First-principles data

| crystal | system | theory | remark | result |
|---|---|---|---|---|
| bare Si(100) in the p(2×2) buckled-dimer reconstruction | surface Si atom (bonded to 3 Si, and to Cl of the adsorbate; 0.3 Å below the adsorbate-free surface's top heavy atom; one of 2 alike) beside reacted Cl2 (split into 2 × Cl (on Si)), θ = 0.85 nm⁻² | PBEsol ΔSCF on r2SCAN+rVV10 geometries | other products may be lower | BE(Si 2p3/2) relative to E_vac of the surface prior to adsorption (single-line experimental calibration) 105.05 eV; XPS chemical shift of Si 2p3/2 from the substrate component 0.71 eV |
| bare Pnma-NiSi(010) (shortest cell edge along b) | surface Si atom (bonded to H, 4 Ni and Si; 0.1 Å above the adsorbate-free surface's top heavy atom) beside reacted trisilylamine (split into H7NSi3 (on Ni and Si), H (on Si) and H (on Ni)), θ = 0.89 nm⁻² | PBEsol ΔSCF on r2SCAN+rVV10 geometries | its lab check passed, but had no case like this; the thin slab distorts; the surface is metastable, as it has a lower form; other products may be lower | Si 2p3/2 BE (vs. E_F, one-point calibration to experiment) 99.40 eV; XPS chemical shift of Si 2p3/2 from the substrate component -0.37 eV |
| dried non-crystalline SiO₂ with strained, surface-exposed Si and free OH at an areal density of 1.4 nm⁻² | surface Si atom (bonded to 3 O, and to O of the adsorbate; 1.5 Å below the adsorbate-free surface's top heavy atom) beside reacted HCOOH (split into CHO2 (on Si) and H (on O)), θ = 0.69 nm⁻² | r2SCAN ΔSCF on r2SCAN+rVV10 geometries | its lab check passed, but had no case like this; one small patch, and a learned potential made the glass; the surface is metastable, as it has a lower form; other products may be lower | BE(Si 2p3/2) relative to E_vac of the surface prior to adsorption (single-line experimental calibration) 109.34 eV; XPS chemical shift of Si 2p3/2 from the substrate component 0.53 eV; initial-state component of the Si 2p3/2 binding energy shift with respect to the substrate line 0.45 eV; Si 2p3/2 final-state shift vs. the substrate line 0.08 eV |
| clean Si-Co-Si trilayer-terminated CoSi₂(111) | surface Si atom (bonded to 2 Co and 2 Si, and to N of the adsorbate; level with the adsorbate-free surface's top heavy atom; one of 2 alike) beside intact adsorbed NH, θ = 0.91 nm⁻² | PBEsol ΔSCF on r2SCAN+rVV10 geometries | its lab check passed, but had no case like this; a bond of the surface opens | Si 2p3/2 BE (vs. E_F, one-point calibration to experiment) 99.62 eV; XPS chemical shift of Si 2p3/2 from the substrate component 0.05 eV |
| bare β-Si3N4(0001) | surface Si atom (bonded to 3 N, and to O of the adsorbate; 0.2 Å below the adsorbate-free surface's top heavy atom) beside reacted EtOH (split into C2H5O (on Si) and H (on N)), coverage 0.67 per nm² | HSE06 ΔSCF on r2SCAN+rVV10 geometries | its lab check passed, but had no case like this; the surface is metastable, as it has a lower form; other products may be lower | BE(Si 2p3/2) relative to E_vac of the surface prior to adsorption (single-line experimental calibration) 107.28 eV; XPS chemical shift of Si 2p3/2 from the substrate component 0.47 eV |